At the RPBE level, Ni diffusion along the Σ5 (001) twist grain boundary in fcc Cu (remark: the same calculation in r2SCAN missed its lab check; may depend on the cell's width) shows a segregation energy referenced to the solute's lowest-energy site in bulk Cu (negative values favor segregation) of 0.01 eV.